DFT results

Calculations on a surface Al atom (bonded to F and 3 N; 1.7 Å below the adsorbate-free surface's top heavy atom) beside intact adsorbed HBr on AlN(0001) with 0.75 F per top-layer Al atom (adsorbed at an areal density of 1.00/nm²) with r2SCAN ΔSCF on r2SCAN+rVV10 geometries (remark: its lab check passed, but had no case like this; the slab has an unscreened polarization field; at best metastable, as a reacted form is lower; a bond of the surface opens) yield a screening component of the substrate-referenced aluminum 2p3/2 binding-energy shift of 0.41 eV.